{"compound": "MgF₂(110)", "system": "reaction Mg* + F* + CH3COOH(g) → Mg(CH3COO)* + HF(g) at a top Mg atom (originally bonded to 5 F), cell area 1.58 nm²", "method": "ωB97M-V//r²SCAN+rVV10", "remark": "not checked against measurements", "reaction energy for uptake of the ligand [eV]": -0.51}
{"compound": "NbC", "space_group": "No. 225", "system": "Hf diffusing by the vacancy mechanism, Nb-substitutional, in a pair with V_Nb, rich limits at Δμi = 0 or zero vacancy formation energy, whichever is reached first, without other compounds", "method": "optB86b-vdW on r²SCAN geometries", "remark": "the same calculation in r2SCAN missed its lab check; diffusion in real samples may be far faster", "diffusion activation energy at the equilibrium vacancy concentration under Nb-rich conditions [eV]": 8.80, "diffusion activation energy at the equilibrium vacancy concentration under C-rich conditions [eV]": 8.68}
{"compound": "clean rutile GeO₂ (110) surface", "system": "ordered monolayer of the thiol C8H18S (R-SH → RS* + H*, R = octyl, H* on a surface anion), 2.8 × 10¹⁴ molecules/cm², 1 per cell", "method": "rev-vdW-DF2", "remark": "this kind of calculation missed its lab check; sensitive to the slab's thickness; such changes were mostly too negative", "work function change upon coating (vacuum level shift, no band bending) [eV]": -1.78}
{"compound": "interstitial H in amorphous In-Sn-Zn oxide (In:Sn:Zn = 1:1:1)", "system": "Fermi level at the conduction band minimum, against ½H2", "method": "HSE06", "remark": "a learned potential made the glass; not checked against measurements; some of its traps are shallow in r2SCAN, and may ionise in a larger cell", "site-to-site variation (standard deviation) of ΔHf for the defect with charge -1 [eV]": 0.48}
{"compound": "amorphous Ga-Zn oxide (Ga:Zn = 2:1)", "system": "O atom (bonded to 2 Ga and 1 Zn; 3.11 Å from the defect) at interstitial H (charge -1; as a hydroxyl; nearest metals Ga at 2.5 Å, Zn at 2.6 Å, Ga at 2.7 Å, Zn at 2.7 Å and Zn at 2.9 Å)", "method": "HSE06 on r²SCAN geometries", "remark": "such values missed their lab check; a learned potential made the glass; metals trap two of the electrons; includes a lasting rearrangement of the glass", "electric quadrupole coupling constant C_Q of the O-17 nucleus [MHz]": 5.29}
{"compound": "α-quartz SiO₂", "space_group": "No. 154", "system": "Pb substituting for Si (Pb_Si), charge -1, spin 1/2, about C1 symmetry, nucleus: O with 2 Si at 1.62 Å, 3.28 Å from the atom with the most spin", "method": "PBEsol on HSE06 geometries", "isotropic hyperfine parameter a for ¹⁷O [MHz]": -8.90, "electron–nuclear dipolar coupling constant T for ¹⁷O (A∥ = A_iso + 2T) [MHz]": -0.98, "¹⁷O quadrupole coupling constant [MHz]": -5.19, "Voronoi spin population of the atom [electrons]": 0.015}
{"compound": "SrTiO₃ with an amorphous structure", "system": "reaction Sr-O + NH3 → Sr-NH2 + H-O of one molecule with one Sr-O bond, at one 2.5 Å bond picked as typical, with the attacked Sr bonded to 8 O, and the leaving O to 1 Ti and 4 Sr at angles of 87°, 95°, 104° and 105° to the bond", "method": "r²SCAN+rVV10", "remark": "a learned potential made the glass; other bonds change too; the attacked bond doesn't fully break", "ZPE correction to the TS energy (relative to the gas-phase molecule and the empty glass) [eV]": -0.04, "ΔE_ZPE for the reaction (starting from the free gas and the empty glass) [eV]": 0.11}
{"compound": "antipolar orthorhombic Pbca Hf₀.₇₅Zr₀.₂₅O₂ with a gadolinium cation fraction of 6.25% and a compensating oxygen-vacancy concentration of 1.56% of O sites", "system": "fully relaxed Hf₂₃Zr₇Gd₂O₆₃ supercell, one special quasi-random structure", "method": "LDA", "remark": "not checked against measurements; 4f levels left out", "computed E_gap (counting any defect levels) [eV]": 3.83}
{"compound": "reaction SiF* + H* → HF* + Si* on Si-terminated ZrSi2(021) (axes c < a < b)", "method": "r²SCAN+rVV10//rev-vdW-DF2", "remark": "the same calculation in rev-vdW-DF2 missed its lab check", "barrier height from the separately adsorbed reactants [eV]": 2.56}
{"compound": "coherently strained Si₀.₅Ge₀.₅ on (001) silicon", "system": "Si atom (bonded to 1 Si at 2.36 Å and 2 Ge at 2.39 to 2.56 Å; 2.0 Å from the defect's centre; 3.5 Å into the Si0.5Ge0.5 from the interface) at a Ge vacancy (charge 0; 2.1 Å into the Si0.5Ge0.5 from the interface) in a stack", "method": "r²SCAN ΔSCF on HSE06 geometries", "remark": "atoms' shifts narrowly missed their lab check; one small model of the interface; the frozen core made Si's shifts 12% too large in test molecules", "Si 2p chemical shift relative to the same atom in the absence of the defect [eV]": -0.02}
{"compound": "amorphous gallium-zinc oxide (1:2 Ga:Zn)", "system": "O atom (bonded to 4 Zn; 3.13 Å from the defect) at an O vacancy (charge 0; the missing O was bonded to 2 Ga and 2 Zn; nearest metals Ga at 1.5 Å, Zn at 1.5 Å, Ga at 1.9 Å, Zn at 2.9 Å and Ga at 3.5 Å)", "method": "LAK on r²SCAN geometries", "remark": "such values missed their lab check; a learned potential made the glass", "electric quadrupole coupling constant C_Q of the O-17 nucleus [MHz]": -2.53}
{"compound": "initially bare Rh(111), after adsorbing 12.1 Br per nm²", "system": "removal of one surface atom as RhBr2(g), 0.75 nm² cell", "method": "r²SCAN+rVV10", "remark": "not checked against measurements; a rebuilt layer, which a real surface needn't reach; an upper bound; r2SCAN+rVV10's magnetism here may be an artefact", "energy of removal at the most favourable site found, using surface ligands where any are needed [eV]": 3.00}
{"compound": "W(CO)₆ on the bare titanium (0001) surface", "system": "associative (non-dissociative) adsorption at 0.84 nm⁻²", "method": "r²SCAN+rVV10", "remark": "may include a change of the slab's magnetic state; the slab's magnetism is unchecked; the slab's magnetism is probably much exaggerated", "work function change upon adsorption [eV]": 0.78, "absolute net spin population of the adsorbate from Hirshfeld analysis [μB]": 0.03}
{"compound": "wurtzite AlN", "space_group": "P63mc", "system": "interstitial As, neutral, 1 unpaired electron", "method": "HSE06 (partly with r²SCAN force constants) + T-matrix", "remark": "not checked against measurements; leaves out scattering by the defect's spin or reorientation", "lowest-lying phonon scattering resonance frequency, phase-shift derived, sharp or broad [THz]": 3.4}
{"compound": "C₂H₂(ads) → CHC(ads) + H(ads) on the Ir(100) surface", "method": "RPBE//rev-vdW-DF2", "activation energy (Ea) relative to the adsorbed reactant state [eV]": 0.98, "transition-state energy referenced to the vapour-phase reactant [eV]": -1.98}
{"compound": "Ag", "space_group": "No. 225", "system": "P solute atom at an Ag lattice site, coherent TB on (111),", "method": "r²SCAN (VASP)", "remark": "not checked against measurements", "segregation energy at the site closest to the fault plane (negative = bound) [eV]": -0.024}
{"compound": "(0001) surface of β-Si₃N₄ bearing 6.0 NH₂ and 6.0 NH per square nanometer", "system": "band of the symmetric N-H stretch of hydrogen-bonded NH2 bonded to Si (one mode per cell) at the reacting site after the step N-H* + Ru(EtCp)(dmpd) → N-Ru(EtCp)* + Hdmpd (dmpd = 2,4-dimethylpentadienyl), simulation cell of 1.5 nm²", "method": "r²SCAN+rVV10", "remark": "such values missed their lab check in r2SCAN+rVV10; the product may have lower forms", "harmonic frequency [cm⁻¹]": 3421, "ω_harm (D in place of H) [cm⁻¹]": 2477}
{"compound": "the reaction CH2CHCH* → C2H2* + CH2* on CoSi2(110)", "method": "non-spin-polarized r²SCAN+rVV10//rev-vdW-DF2 in VASP", "remark": "the same calculation in rev-vdW-DF2 missed its lab check; these minima needn't be the lowest", "forward barrier height from the neighbouring reactant-side minimum to the transition state [eV]": 0.666, "intrinsic reverse barrier from the local minimum adjoining the transition state on the product side [eV]": 0.368}
{"compound": "acetylacetone (enol) adsorbed on Ge(100)-(2×1), with one SH and one H on each dimer, and every SH on the same side of the row", "system": "coverage 0.78 per nm², intact", "method": "HSE06-D3//r²SCAN+rVV10", "remark": "not checked against measurements", "Ead (negative values indicate attraction to the surface) [eV]": -0.60}
{"compound": "Si-I", "system": "Ge at a substitutional site complexed with In at a substitutional site (Ge_Si–In_Si), net magnetization 1 μB (q = 0), 0 μB (q = -1)", "method": "HISS + one-dimensional multiphonon theory with HSE06 coupling", "remark": "from an extrapolated curve; near or past the s-wave limit, so it only shows fast capture; such values missed their lab check badly, and real capture can be far faster", "hole capture cross section by direct multiphonon emission at room temperature for the defect in charge state -1 [cm²]": 3.9e-13}
{"compound": "4H-SiC(0001), with one OH on each top Si atom", "system": "ordered monolayer of the aminosilane C16H21NSi (O-H* + R-SiMe2(NMe2) → O-SiMe2R* + HNMe2, R = biphenyl-4-yl), 2.44 molecules per nm², 1 per cell", "method": "optB88-vdW on rev-vdW-DF2 geometries", "remark": "not checked against measurements; on the hexagonally stacked one of this polytype's two terraces", "grafting energy per molecule from the vapour onto the ungrafted surface (favourable when negative) [eV]": -0.76}
{"compound": "monoclinic HfO2", "space_group": "P21/c", "system": "In on Hf's site next to Lu on Hf's site, charge -1, spin 1/2, about C1 symmetry, nucleus: O with 2 Hf at 2.00 to 2.09 Å and 1 Lu at 2.15 Å, 2.83 Å from the atom with the most spin", "method": "HSE06", "remark": "this charge is never the stable one", "isotropic hyperfine parameter a for ¹⁷O [MHz]": -4.57, "electron–nuclear dipolar coupling constant T for ¹⁷O (A∥ = A_iso + 2T) [MHz]": -4.03, "¹⁷O quadrupole coupling constant [MHz]": 1.00, "asymmetry parameter of the electric-field-gradient (EFG) tensor": 0.18, "Voronoi spin population of the atom [electrons]": 0.021, "s-orbital spin population in the atom's PAW sphere [electrons]": 0.001}
{"compound": "gas-phase proton-transfer reaction Ru(NH₂)Cl₃ + NH₃ → Ru(NH₂)₂Cl₂ + HCl", "method": "r²SCAN-D4//ωB97X-D3(BJ)", "remark": "the same calculation in ωB97M-V missed its lab check on activation energies; the saddle lies below the separated products", "Δ‡H at 298 K (singlet PES, referenced to separated reactants) [kJ/mol]": -3.1}
{"compound": "uncovered (110) face of molybdenum", "system": "band of the rock of CH2 bonded to C and three Mo (one mode per cell) at the reacting site after the step Et* → CH2=CH2* + H* (earlier: Et is adsorbed alone), simulation cell of 1.1 nm²", "method": "GGA-PBEsol", "remark": "such values missed their lab check in r2SCAN+rVV10; the product may have lower forms", "harmonic frequency [cm⁻¹]": 661}